Calculated properties

Formula & Symmetry & System & Functional & Remark & ω$_{max}$(Γ) [cm⁻¹] \\
\hline
CaF$_{6}$W & P312, No. 149 & in the SrWF$_{6}$ lattice & PET-MAD-S 1.6 (machine-learned potential) & without LO-TO splitting & 603 \\
OsV & Pm$\bar{3}$m, No. 221 & - & PET-OMat-S (machine-learned potential) & without LO-TO splitting & 114 \\